[LDA] ZB GaN containing 4.17% calcium and 4.17% titanium (cation basis), unstressed, disorder represented by a single Ga₄₄Ca₂Ti₂N₄₈ quasirandom cell (remark: not checked against measurements): ΔE relative to wurtzite = 27.7 meV per formula unit
[r²SCAN+rVV10] rocksalt MgO/BeO (110) superlattice, period of 7 + 1 cation planes, relaxed to zero stress, Pm (remark: not checked against measurements): O weight at the valence band maximum (VBM) = 0.98, normalised weight w_O at the conduction band edge = 0.51, normalised weight w_Mg at the conduction band edge = 0.40, normalised weight w_Be at the conduction band edge = 0.09
[HSE06] near-interface N dangling bond back-bonded to two Ga and one Al for Si₃N₄ on polar Al₀.₂₅Ga₀.₇₅N faces, 1.0 Å inside Al₀.₂₅Ga₀.₇₅N from interface 2, Si₃N₄/Al₀.₂₅Ga₀.₇₅N on the (000-1) N face (remark: one site in one model; the defect moves or rebonds away from this site; this method failed its lab check on Si and SiC): thermodynamic charge-state transition energy (+1/-1) from the valence band top of Al₀.₂₅Ga₀.₇₅N = 1.60 eV, trap depth below the Al₀.₂₅Ga₀.₇₅N conduction band edge, +1/-1 transition = 2.12 eV, thermodynamic charge-state transition energy (+1/-1) measured from the valence band top of amorphous Si₃N₄ = 1.12 eV, trap level (+1/-1) below EC of a-Si₃N₄ = 3.33 eV
[RPBE ΔSCF on r²SCAN+rVV10 geometries] bare TiN(100), O atom (bonded to H and C, and to Ti of the surface; donating an H bond to O) of intact adsorbed hexafluoroacetylacetone (enol), coverage 0.86 per nm² (remark: its lab check passed, but had no case like this; at best metastable, as a reacted form is lower): O 1s core-level binding energy relative to EF (calibrated against one experimental peak) = 533.35 eV